Simulation summary

Formula  Symmetry  Case  Theory  Remark  Result
Fe3Ir13  Amm2, No. 38  neutral Fe antisite on the Ir site (site 3 of 7), cell size N_atoms = 32  r2SCAN+rVV10  -  density of states within about 0.4 eV of the Fermi level 0.877 states/eV per atom; spin polarisation near the Fermi level 0.95 %; net spin moment of the cell 23.91 μB; largest spin moment on one atom 3.322 μB
RbAuBr4  P21/c  (001) surface, 8.7 Å film  mBEEF  -  ionization potential 7.3 eV
FeNb3Ta2  Cm, No. 8  -  r²SCAN  -  density of states within about 0.4 eV of the Fermi level 0.966 states/eV per atom; spin polarisation near the Fermi level -3.21 %; shear modulus (Hill average) 45.69 GPa; Young's modulus (Hill average) 126.1 GPa; largest spin moment on one atom 1.983 μB; energy of mixing from Ta5Fe and Nb5Fe in the C2/m structure 15.78 meV/atom
heazlewoodite-type trinickel diselenide  -  (10-10)-oriented surface, 6.9 Å thick film  r²SCAN  -  mean distance to the nearest neighbour 2.262 Å; distance between the film's outermost nuclei 6.010 Å; shortest distance between two atoms 2.213 Å
As4S3SiY8  R-3m, No. 166  neutral As monovacancy (site 1 of 2), cell size N_atoms = 32  SOGGA  -  density of states within about 0.4 eV of the Fermi level 0.305 states/eV per atom
ordered Hg0.2Zn0.8Te  Imm2, No. 44  (100)-oriented surface, 4.3 Å thick film  HSE  -  mean distance to the nearest neighbour 2.599 Å; distance between the film's outermost nuclei 2.837 Å; shortest distance between two atoms 2.578 Å
MgCd2HgTe4  P3m1  neutral Te vacancy (next to 1 Hg and 3 Mg), 32-atom cell, from the pure elements  r2SCAN+D3(BJ)  doubtful: it includes the strain energy of another functional's geometry  formation energy 2.5 eV
HLuTe  P-6m2, No. 187  -  GGA-PBEsol  -  lowest optical phonon at the zone centre (negative if imaginary) 146.4 cm⁻¹